Calculated properties

compound	symmetry	theory	RPA exfoliation energy [meV/Å²]
Cd(SH)Br	P6₃mc	the RPA on parting layers (on PBEsol's orbitals, with r²SCAN+rVV10's spacing and relaxation)	21.2
NaGaSnP2	R3m	the RPA on parting layers (on PBEsol's orbitals, with r²SCAN+rVV10's spacing and relaxation)	74.7
Tl₂Bi₂SnO₆	P3̄	the RPA on parting layers (on PBEsol's orbitals, with r²SCAN+rVV10's spacing and relaxation)	14.3
Cd(NH₃)₂F₂	C2/m	the RPA on parting layers (on PBEsol's orbitals, with r²SCAN+D4's spacing and relaxation)	53.6
AlWO₃(OH)₃	P6₃	the RPA on parting layers (on PBEsol's orbitals, with r²SCAN+rVV10's spacing and relaxation)	49.0
aluminum oxyhydroxide	R3m	the RPA on parting layers (on PBEsol's orbitals, with r²SCAN+rVV10's spacing and relaxation)	119.2